When 2H-Ag is calculated with OFR2, the density of states within about 0.4 eV of the Fermi energy is 0.278 states/eV per atom.

When a neutral Zn vacancy defect (Vac(Zn)) (site 4 of 5) in Hg₃Zn₅S₆Se₂ (#156) (vs. pure elements, 48 atoms/cell) is calculated with LDA (remark: doubtful: it includes the strain energy of another functional's geometry), the ΔE_f is 3.09 eV.

When LiTlZnSe₂ (#12) is calculated with SG4 (remark: doubtful: it includes the strain energy of another functional's geometry), the heat of formation is -0.67 eV/atom.

When Fe on the Sn site (Fe(Sn)) in stannite Cu₂CdSnSe₄ (#121) (1 out of 4) is calculated with r2SCAN, the substitution energy is 0.48 eV.

We ran r2SCAN+D3(BJ) on Mn on the Fe site (Mn(Fe)) in NbFeSe₂ (#14) (1 out of 8) and found that its density of states within about 0.4 eV of the Fermi energy is 0.386 states/eV per atom, its electron spin polarization in an energy window around E_F is -21.54 %, its cell spin magnetic moment is 15.19 Bohr magnetons and its largest local spin magnetic moment μ_spin is 3.209 Bohr magnetons.

When Cu on the Ga site (Cu(Ga)) in SC16 GaAs (1 out of 32) is calculated with rev-vdW-DF2 (remark: doubtful: it includes the strain energy of another functional's geometry), the substitution energy is 0.98 eV.

When ordered GaSe₀.₆₂₅S₀.₃₇₅ (#156) is calculated with SevenNet-0+D3(BJ) (machine-learned potential), the stiffness matrix element C44 is 7.08 GPa and the VRH Poisson's ratio is 0.279.

When a thin (100)-oriented layer of Rb₂NiSb₂ (~7 Å thick, indexed on the ordered crystal's axes, outermost Sb replaced by P) is calculated with HSE06, the computed lowest direct bandgap is 1.735 eV.

We ran MACE-MPA-0 (machine-learned potential) on Fe₂Co₄Si₃Ge (#25) and found that its largest normal-mode wavenumber at the simulation cell's Brillouin-zone center is 387.8 cm^-1 and its enthalpy of mixing ΔH_mix from the Pmma end members FeCo₂Ge₂ and FeCo₂Si₂ is 2.057 meV atom⁻¹.

We ran LDA on Sb on the S site (Sb(S)) (site 3 of 5) in Pb₃Zn₂S₅ (#8) (1 out of 15) and found that its computed largest spacing between adjacent energy levels near the Fermi level is 0.702 eV and its computed E_LUMO − E_HOMO is 0.000 eV.

When ScNb₂Rh₉ (#123) is calculated with HSE06, the density of states within about 0.4 eV of the Fermi energy is 0.498 states/eV per atom, the shear modulus (VRH average) is 150.9 GPa, the VRH Young's modulus is 377.7 GPa, the stiffness matrix element C11 is 410.6 GPa, the stiffness matrix element C12 is 173.9 GPa and the stiffness matrix element C13 is 179.5 GPa.

When Pb on the Bi site (Pb(Bi)) (site 2 of 3) in BaSrMg₂Bi₄ (#107) (1 out of 20) is calculated with LDA (remark: doubtful: it includes the strain energy of another functional's geometry), the substitution energy is 1.02 eV.

We ran HSEsol on Au on the In site (Au(In)) in TiAl3-type Pd₃In (#139) (1 out of 8) and found that its density of states within about 0.4 eV of the Fermi energy is 0.371 states/eV per atom.

We ran vdW-DF2 on a neutral C vacancy (site 1 of 3) in Hf4VC5 (R-3m) (30-atom cell) and found that its density of states within about 0.4 eV of the Fermi energy is 0.241 states/eV per atom.

We ran PBEsol on ZrCoNiZn (#119) (remark: doubtful: the cells may differ in a second way, such as a distortion that only some of them made, so their differences needn't come from the stated change) and found that its density of states within about 0.4 eV of the Fermi energy is 0.722 states/eV per atom.

We ran r2SCAN on TiCoNiGa (110) (#216) (8.2 Å thick) (remark: doubtful) and found that its work function is 4.45 eV.

When HfTa2Rh3Zn6 (Cmm2) is calculated with HSE06, the computed VBM–CBM gap is 0.00 eV.

We ran HSE12s on CaMgY₂ (110) (#123) (5.3 Å thick) and found that its density of states within about 0.2 eV of the Fermi energy is 0.820 states/eV per atom.

We ran HSE06+D3 on a neutral S vacancy defect (Vac(S)) (site 4 of 5) in ZrSn₃S₅Se₃ (#156) (calculated in a cell of 36 atoms) and found that its computed largest spacing between adjacent energy levels near the Fermi level is 1.336 eV and its computed E_LUMO − E_HOMO is 1.336 eV.

We ran PBEsol on the (010) surface of CaAgGe2 (P21/m) (6.4 Å film) and found that its work function is 3.69 eV.

We ran EV93 on TaPt₅ (100) (#65) (9.8 Å thick) and found that its work function is 4.47 eV.

We ran r2SCAN on YMn3Al4O12 (Im-3) (remark: not the ground state) and found that its volume is 9.2 A^3/atom.

We ran r2SCAN on TaW₅ (100) (#12) (4.8 Å thick) and found that its surface energy σ is 4.56 J/m2.

We ran PET-OMat-S (machine-learned potential) on PuRh₃ (111) (#221) (4.5 Å thick) and found that its surface energy σ is 1.79 J/m2.

We ran LDA on a 2D form of TaNbAgS₄ (#156) (2-layer-thick film) (remark: doubtful) and found that its work function is 6.02 eV.

When TaW (P-1) is calculated with HSE06, the computed VBM–CBM gap is 0.00 eV.

When neutral Mo on the W site (Mo(W)) in ordered W₀.₂₅Mo₀.₇₅ (#223) (calculated in a cell of 32 atoms) is calculated with BEEF-vdW, the density of states within about 0.4 eV of the Fermi energy is 0.638 states/eV per atom.

We ran r2SCAN+rVV10 on MgTiAuAg (110) (#216) (9.1 Å thick) and found that its work function is 4.22 eV.

We ran r2SCAN on Sb on the Ni site (Sb(Ni)) in La₂NiRuO₆ (#14) (1 out of 4) (remark: doubtful) and found that its substitution energy is 0.85 eV.

We ran r2SCAN-L on LaY2B6 (R-3m) and found that its density of states within about 0.4 eV of the Fermi energy is 0.385 states/eV per atom and its enthalpy of mixing ΔH_mix from the P6/mmm end members YB₂ and LaB₂ is 47.28 meV atom⁻¹.

We ran PBEsol on VNiGe (#11) and found that its lowest zone-center optical phonon frequency (negative if imaginary) is 98.78 cm^-1.

When Ag₈Al (100) (#139) (8.5 Å thick) is calculated with r2SCAN, the density of states within about 0.2 eV of the Fermi energy is 0.305 states/eV per atom.